Simulation summary

triclinic ReSn₁₁Sr₃KO₁₆ (P1, No. 1); r²SCAN; atomic volume: 18.7 Å³ per atom
tetragonal MgEu₂Li (P4/mmm, No. 123); r2SCAN+rVV10; elongation of the equilibrium morphology: 1; flatness of the crystal's equilibrium form: 1.14; surface energy weighted by Wulff facet area fractions: 0.658 J/m2; energy of formation for a particle 5 nanometres in size: 0.147 eV/atom; sphericity of the Wulff shape: 0.96
Nb6Pd7Al16 (Fm-3m); r2SCAN+rVV10; maximum local moment m_max: 0.33 μB; μ_0M_s: 0.08 T; magnitude of the spin polarisation P at the Fermi energy: 54 %; energy by which FM order is favored over the best competing order: 8 meV per magnetic atom
rhombohedral ScCuO₂, (112̄0)-oriented surface, on: cation; r²SCAN; E_ad of H₂O on a metal(loid) cation: -1.22 eV; E_ad of NH₃ on a metal(loid) cation: -1.16 eV; ΔΔE_ads(H₂O − NH₃) at a metal/metalloid ion site: -0.05 eV
cubic In₃₁SiN₃₂ (Pm3̄m, No. 221); r2SCANh; theoretical bandgap: 0.00 eV
tetragonal Hf₂Ba₃O₇ (I4/mmm, No. 139); r²SCAN; ion-clamped dielectric constant (r²SCAN): 4.16
orthorhombic ScSeO₃Cl (Pnma, No. 62); r2SCAN+rVV10; shear modulus μ: 28 GPa; elastic modulus: 73 GPa
Bi3SbTe6 (R3m); r²SCAN; atomic volume: 35.9 Å³ per atom
Ba (Im-3m), (310) surface; r2SCAN+rVV10; γ_surf: 0.43 J/m2
monoclinic BiSnPt₂Ba (P2₁/m, No. 11), (112̄)-oriented surface; r2SCAN+rVV10; work function φ: 3.78 eV
tetragonal Ga₄Sr (I4/mmm, No. 139), (112)-oriented surface; r²SCAN; r2SCAN molecular adsorption energy of NH₃: -0.75 eV
tetragonal Al₂SeO₆ (P4₂/mnm, No. 136); HSEsol; magnetization M: 0.00 μB/atom
triclinic Sc₇AgB₂₄O₄₈ (P1, No. 1); r²SCAN; density: 2.63 g cm⁻³; energy above the convex hull of competing phases: 58 meV per atom; cohesive energy E_c: 6.69 eV/atom
triclinic AgSi₂₉N₄₀ (P1, No. 1), (100)-oriented surface; r²SCAN; γ_surf: 2.24 J/m2
rhombohedral Bi₂Pb₄Se₇ (R3̄m, No. 166); r²SCAN; magnetization M: 0.00 μB/atom
L12 Ir₃Ti, (221)-oriented surface; r²SCAN; work function φ: 4.71 eV
orthorhombic Cu₃Mg (Pmmn, No. 59), (001)-oriented surface; r²SCAN; work function φ: 3.88 eV
tetragonal Zn₂La₄O (I4/mmm, No. 139); r2SCAN+rVV10 (remark: with most of the surface rearranged); surface energy weighted by Wulff facet area fractions: 1.02 J/m2; flatness of the crystal's equilibrium form: 1.09; elongation of the equilibrium morphology: 1; sphericity of the Wulff shape: 0.97; energy of formation for a particle 5 nanometres in size: -0.832 eV/atom
rhombohedral Nb₂Hf₂C₃ (R3̄m, No. 166), (101̄7)-oriented surface; RPBE; RPBE adsorption energy of C: 1.22 eV; RPBE adsorption energy of O: -2.55 eV; difference in energy of adsorption (C minus O) at the GGA-RPBE level: 3.77 eV
Hf2CuGa3 (Cm); r2SCAN+rVV10 (remark: 28% if the elements aren't told apart); largest {hkl} Wulff area fraction: 16.2 %
Ca7HgNb16O32 (Cm); r2SCANh; ΔE_f: -2.82 eV/atom
Ruddlesden–Popper Sn₂Ba₃O₇; HSE; magnetization M: 0.00 μB/atom
hexagonal Ti₄GeN₃ (P6₃/mmc, No. 194), neutral Ge vacancy (V_Ge); r²SCAN; change in total supercell magnetisation on introducing a vacancy: 0.00 μB
orthorhombic IrFe₂ (Cmcm, No. 63), (010)-oriented surface; r²SCAN; γ_surf: 2.18 J/m2